First-principles data

Formula, Case, Functional, Remark, D_0 [eV]
unimolecular gas-phase decomposition of Ir(O₂CH)₃ to Ir(O₂CH)₂ + O₂CH, -, ωB97M-V//ωB97X-D3(BJ), not checked against measurements, 3.42
SiHF₂Br → SiHF₂ + Br (gas phase), -, B2GP-PLYP-D3(BJ)//ωB97X-D3(BJ), not checked against measurements, 4.16
the gas-phase dissociation CF2=CH → C2HF + F, "parent molecule: 2,2-difluorovinyl radical", PBE0-D3(BJ)//ωB97X-D3(BJ), not checked against measurements, 2.90
the gas-phase dissociation B(OEt) → B + OEt, -, B2GP-PLYP-D3(BJ)//ωB97X-D3(BJ), not checked against measurements; a structure keeps a stray imaginary mode, 6.21
gas-phase dissociation AlCl(OEt) → AlCl + OEt, -, B2GP-PLYP-D3(BJ)//ωB97X-D3(BJ), not checked against measurements; a structure keeps a stray imaginary mode, 2.87
unimolecular gas-phase decomposition of Y(OH)₃ to Y(OH)₂ + OH, -, B2GP-PLYP-D3(BJ)//ωB97X-D3(BJ), not checked against measurements, 5.27
gas-phase dissociation HfCl3(OiPr) → HfCl2(OiPr) + Cl, -, r2SCAN-D4//ωB97X-D3(BJ), not checked against measurements, 5.30
the gas-phase dissociation Cu(acac)(N2) → Cu(acac) + N2, acac: acetylacetonato, B2GP-PLYP-D3(BJ)//ωB97X-D3(BJ), not checked against measurements, 0.84